| formula | symmetry | theory | result |
|---|---|---|---|
| Ba2GeTe4 | P2_1/m, No. 11 | r2SCAN meta-GGA | volume per atom 38.9 Å3/atom |
| Al4BAs5 | R3m, No. 160 | PET-MAD-S 1.6 (machine-learned potential) | lowest zone-center optical phonon frequency (negative if imaginary) 55.41 cm⁻¹ |
| Nb2VMn3Al6 | Imm2 | HSE06 hybrid DFT | average distance from Nb to its 8 nearest neighbors 2.633 Å |
| AlIn2PAs2 | P3m1, No. 156 | DFT (PBEsol) | C13 35.94 GPa; C33 122.2 GPa; C44 28.35 GPa; Voigt-Reuss-Hill Poisson ratio ν_VRH 0.285; Vickers hardness predicted by an empirical model 4.865 GPa; longitudinal sound velocity vl (polycrystalline) 4.741 km/s |